r2SCAN meta-GGA predicts that a free-standing 2D crystal of ZrLaBr2 (biaxial in-plane strain ε = +1.2%) (remark: doubtful) has a WF of 4.33 eV.
In the lab, SiC (P63mc) shows a hole mass of 1 m_e (4H, density-of-states). GGA-PBE gives 4H-SiC an orientationally averaged effective hole mass (harmonic average) of 0.620 m0.
r2SCAN meta-GGA predicts that CuPt-type GaAs0.5Sb0.5 ([0001] axis strained uniaxially by -3%) has a cell parameter a of 4.204 angstrom, a c-axis length of 19.87 angstrom, a ρ_calc of 5.506 g/cm3, a mean NN distance of 2.488 angstrom, a minimum first-shell distance around As of 2.420 angstrom and a longest As bond length in the first coordination shell of 2.526 angstrom.
Measurements on unstrained FeVO4 (P-1) find an optical gap of 2.1 eV. revTPSS predicts that FeVO4 (Cmcm) (+2.25% shear strain between [001] and [010]) (remark: not the ground state) has a theoretical band gap of 0.16 eV.